a Si vacancy with added 3 H near the interface of SiO2 on 4H-SiC(11-20), 2.3 Å into the 4H-SiC from interface 1
functional: HSE06
remark: one site in one model; shallow levels aren't counted
thermodynamically stable charge state with E$_F$ at the 4H-SiC valence band maximum: 0.00 e
stable defect charge in the n-type limit (E$_F$ = E$_{CBM}$) of 4H-SiC: -1 e